{"compound": "α-quartz SiO2(0001) with a geminal silanol density of 9.7 nm⁻²", "system": "band of the torsion of OH bonded to Si (one mode per cell) at the reacting site after the step O-H* + SiMe3(NMe2) → O-SiMe3* + HNMe2, simulation cell of 1.4 nm²", "method": "rev-vdW-DF2", "remark": "not checked against measurements; the product may have lower forms; less sure, as it couples to atoms that were held", "infrared intensity (per cell, field normal to the surface) [km/mol]": 10}